crystal	system	functional	remark	result
reaction Rh(acac)(cod)* → Rh(CH3C(O)CHC(CH2)O)(cod)* + H* on Rh(111) precovered with 15.9 Zn per nm²	1.57 nm² cell, acac: acetylacetonate, cod: 1,5-cyclooctadiene	harmonic transition-state theory on optB88-vdW//rev-vdW-DF2	the same calculation in rev-vdW-DF2 missed its lab check on clean surfaces' barriers; may be too fast, as any rise to the separated fragments isn't counted	log10 of the rate constant of the forward reaction in s⁻¹ at 200 °C -0.7; log10 of the rate constant of the forward reaction in s⁻¹ at 300 °C 1.5; log10 of the rate constant of the forward reaction in s⁻¹ at 400 °C 3.1; log10 of the reaction probability per incident gas molecule at 300 °C -7.4
reaction CC(O)CCHO* + O* → CC(O)CCO* + OH* on the Ir(100) surface	-	harmonic transition-state theory on r2SCAN+rVV10//rev-vdW-DF2	the same calculation in rev-vdW-DF2 missed its lab check on barriers; a much lower path may exist	log10(k_f/s⁻¹) at 200 °C, per site at unit coverages -2.6; log10(k_f/s⁻¹) at 300 °C, per site at unit coverages 0.3; log10(k_f/s⁻¹) at 400 °C, per site at unit coverages 2.3; log10 of the reverse rate coefficient in s⁻¹ per surface site at 300 °C, for unit coverages of the reacting species 0.9